Calculated properties

According to HSE06, tetragonal Ga2MgGeN4 [I-42m] has a theoretical smallest direct band-gap energy Eg,dir of 3.43 eV. At the r2SCAN level, monoclinic Pd5Te6 [C2/m] shows a ρ_calc of 8.23 g/cm³, an energy above the convex hull of competing phases of 76 meV atom⁻¹, an energy of cohesion of 3.39 eV per atom and a density of states at the Fermi level of 0.62 per eV per atom. According to r2SCAN, the orthorhombic Co2Y5Te2 (021) surface [Cmcm] has a surface energy per unit area of 0.8 J/m2. At the r2SCAN level, tetragonal In2Ba3O5Te [P4/mmm] shows a ρ_calc of 6.48 g/cm³, an energy above the convex hull of competing phases of -8 meV atom⁻¹ and an energy of cohesion of 4.78 eV per atom.